First-principles data

Formula  Space group  System  Method  Remark  Smallest-magnitude principal value of the ⁴⁷Ti hyperfine tensor [MHz]  Intermediate-magnitude principal value of the ⁴⁷Ti hyperfine tensor [MHz]  Principal titanium-47 hyperfine parameter of greatest magnitude [MHz]  Core-polarization contribution to the ⁴⁷Ti isotropic hyperfine coupling [MHz]
wurtzite AlN  P63mc  Si on Al's site next to Ti on Al's site, charge 0, spin 1, about C1 symmetry, nucleus: Ti with 4 N at 2.06 to 2.18 Å, part of the defect and with the most spin  HSE  transition-metal guests' couplings missed their lab check; much of the isotropic part may be the PAW potential's error; the orbital term is left out, and may be large  25.0  34.1  36.6  46.0
monoclinic HfO2  P21/c  N on O's site next to Ti on Hf's site, charge 0, spin 1/2, on the O site with 3 Hf at a mean 2.08 Å, about C1 symmetry, nucleus: Ti with 6 O at 1.87 to 2.29 Å and 1 N at 1.95 Å, part of the defect, 1.95 Å from the atom with the most spin  HSE  transition-metal guests' couplings missed their lab check; this charge is never the stable one  3.58  4.43  5.06  -2.04
tetragonal strontium titanate  -  Au replacing Ti, charge -2, spin 1/2, about C1 symmetry, nucleus: Ti with 6 O at 1.84 to 2.07 Å, 3.87 Å from the atom with the most spin  HSE  hardly checked against measurements for such a metal; this charge is never the stable one; some of the distortion may be the host's own  -4.48  -4.89  -8.33  1.70